tetragonal Au₆CuIn₂(001) surface (space group P4₂/mnm, #136), 4.0 Å thin film by r2SCAN (remark: doubtful) => average DOS within approximately ±0.2 eV of the Fermi level 0.438 states/eV per atom